| crystal | case | method | remark | result |
|---|---|---|---|---|
| amorphous Si3N4 with 4.3 NH2 and 4.3 NH per nm², carrying the product of Mo(C6H6)2 → Mo(C6H6)* + C6H6 | reaction Mo(C6H6)* + H2 → MoH(C6H6)* + H* (with that H on an atom that held the fragment, with further changes of bonds), surface cell area 1.16 nm², p = 10 Pa | transition-state theory on optB88-vdW//r2SCAN+rVV10 | not checked against measurements; a lower path may exist; includes a rearrangement of the surface; its edge-sharing tetrahedra may be unusually reactive; one patch of a glass that a learned potential made; other bonds change too; the adsorbed molecule has a nearly broken bond; the precursor's own reaction is doubtful; the product can fall back, so it assumes a further step that takes 1 s; the slab has a lower form | log10 of the net rate per site in s⁻¹ at 150 °C, ignoring competing reactions -12.4; log10 of the net rate per site in s⁻¹ at 250 °C, ignoring competing reactions -11.4; log10 of the net rate per site in s⁻¹ at 350 °C, ignoring competing reactions -11.3; log10 of the net rate per site in s⁻¹ at 450 °C, ignoring competing reactions -11.2 |
| clean TiN(100) | reaction [C6H4N3]* + Ru(EtCp)2 → EtCp* + [C6H4N3]Ru(EtCp)* (Ru(EtCp)2 = bis(ethylcyclopentadienyl)ruthenium) at a full inhibitor layer of benzotriazole (bound by benzotriazole → C6H4N3* + ½ H2; 5.0 per nm²), less one molecule per cell,, surface cell area 1.78 nm², p = 10 Pa | transition-state theory on rev-vdW-DF2//r2SCAN+rVV10 | not checked against measurements; from a constrained structure, not a true saddle; the final products' energy is unknown; with estimated vibrations | log10 of the net rate per site in s⁻¹ at 150 °C, ignoring competing reactions -107.3; log10 of the net rate per site in s⁻¹ at 250 °C, ignoring competing reactions -87.0; log10 of the net rate per site in s⁻¹ at 350 °C, ignoring competing reactions -73.1 |
| amorphous HfO2 with 6.7 OH per nm² | reaction AlMe2(OiPr) → AlMe(OiPr)* + Me* (AlMe2(OiPr) = isopropoxodimethylaluminium), 1.19 nm² cell, gas at 10 Pa | transition-state theory on rev-vdW-DF2//r2SCAN+rVV10 | this method missed its lab check on sticking probabilities; includes a rearrangement of the surface; one patch of a glass that a learned potential made; the product can fall back, so it assumes a further step that takes 1 s; with estimated vibrations | log10 of the net rate per site in s⁻¹ at 150 °C, ignoring competing reactions -5.1; log10 of the net rate per site in s⁻¹ at 250 °C, ignoring competing reactions -4.1; log10 of the net rate per site in s⁻¹ at 350 °C, ignoring competing reactions -3.5; log10 of the net rate per site in s⁻¹ at 450 °C, ignoring competing reactions -4.4 |
| Ru (0001), bare | reaction AlMe2(OiPr) → AlMe(OiPr)* + Me* (AlMe2(OiPr) = isopropoxodimethylaluminium) at a full inhibitor layer of acetylacetone (enol) (bound by Hacac → C5H7O2* + ½ H2; 2.5 per nm²), surface cell area 1.57 nm², p = 10 Pa | transition-state theory on optB88-vdW//r2SCAN+rVV10 | not checked against measurements; the inhibitors move aside, over an unknown barrier; the product can fall back, so it assumes a further step that takes 1 s; with estimated vibrations | log10 of the net rate per site in s⁻¹ at 150 °C, ignoring competing reactions -6.0; log10 of the net rate per site in s⁻¹ at 250 °C, ignoring competing reactions -5.9; log10 of the net rate per site in s⁻¹ at 350 °C, ignoring competing reactions -7.4 |
| methylated amorphous SiO2 (a model of SiOCH), with 2.8 Si-CH3 and 1.4 OH per nm² | reaction O-H* + Si2Cl6 → O-SiCl3* + SiHCl3, 1.45 nm² cell, gas at 10 Pa | transition-state theory on ωB97M-V//r2SCAN+rVV10 | r2SCAN+rVV10 missed its lab check on sticking probabilities; one patch of a glass that a learned potential made; the slab may have a lower form; with estimated vibrations | log10 of the net rate per site in s⁻¹ at 150 °C, ignoring competing reactions -14.1; log10 of the net rate per site in s⁻¹ at 250 °C, ignoring competing reactions -11.8; log10 of the net rate per site in s⁻¹ at 350 °C, ignoring competing reactions -10.2; log10 of the net rate per site in s⁻¹ at 450 °C, ignoring competing reactions -9.0 |
| non-crystalline Al2O3 with 7.2 surface OH groups per square nanometer | reaction O-H* + Ru(EtCp)2 → O-Ru(EtCp)* + EtCpH (Ru(EtCp)2 = bis(ethylcyclopentadienyl)ruthenium) at a full inhibitor layer of (dimethylamino)trimethylsilane (bound by SiMe3(NMe2) + H* → SiC3H9* + C2H7N; 2.7 per nm²), less one molecule per cell,, surface cell area 1.11 nm², p = 10 Pa | transition-state theory on r2SCAN+rVV10 | not checked against measurements; an unconfirmed saddle; one patch of a glass that a learned potential made; the slab has a lower form; with estimated vibrations | log10 of the net rate per site in s⁻¹ at 150 °C, ignoring competing reactions -25.6; log10 of the net rate per site in s⁻¹ at 250 °C, ignoring competing reactions -21.2; log10 of the net rate per site in s⁻¹ at 350 °C, ignoring competing reactions -18.2 |
| W (110), bare | reaction [C2H3O2]* + Hf(MeCp)2Me(OMe) → Me* + [C2H3O2]Hf(MeCp)2(OMe)* (Hf(MeCp)2Me(OMe) = methoxo(methyl)bis(methylcyclopentadienyl)hafnium) at a full inhibitor layer of acetic acid (bound by AcOH → C2H3O2* + ½ H2; 7.4 per nm²), less one molecule per cell,, surface cell area 1.48 nm², p = 10 Pa | transition-state theory on r2SCAN+rVV10 | not checked against measurements; from a constrained structure, not a true saddle; the final products' energy is unknown; with estimated vibrations | log10 of the net rate per site in s⁻¹ at 150 °C, ignoring competing reactions -50.7; log10 of the net rate per site in s⁻¹ at 250 °C, ignoring competing reactions -42.0; log10 of the net rate per site in s⁻¹ at 350 °C, ignoring competing reactions -36.1 |
| Cu (111), bare | reaction Ru(EtCp)2 → C14H17Ru* + H* (by C-H scission; Ru(EtCp)2 = bis(ethylcyclopentadienyl)ruthenium), surface cell area 0.88 nm², p = 10 Pa | transition-state theory on rev-vdW-DF2//r2SCAN+rVV10 | this method missed its lab check on sticking probabilities; assumes that the H is carried off; crowded by its periodic images; with estimated vibrations | log10 of the net rate per site in s⁻¹ at 150 °C, ignoring competing reactions -2.8; log10 of the net rate per site in s⁻¹ at 250 °C, ignoring competing reactions -2.4; log10 of the net rate per site in s⁻¹ at 350 °C, ignoring competing reactions -2.1; log10 of the net rate per site in s⁻¹ at 450 °C, ignoring competing reactions -1.8 |
| Mo (110), bare | reaction GaCl3 → Ga* + Cl* + Cl* + Cl* (in which further bonds part too), surface cell area 1.12 nm², p = 10 Pa | transition-state theory on optB88-vdW//r2SCAN+rVV10 | r2SCAN+rVV10 missed its lab check on sticking probabilities; a lower, reacted state exists; an upper limit; no saddle was found; other bonds change too | log10 of the net rate per site in s⁻¹ at 150 °C, ignoring competing reactions 4.3; log10 of the net rate per site in s⁻¹ at 250 °C, ignoring competing reactions 4.2; log10 of the net rate per site in s⁻¹ at 350 °C, ignoring competing reactions 4.2; log10 of the net rate per site in s⁻¹ at 450 °C, ignoring competing reactions 4.2 |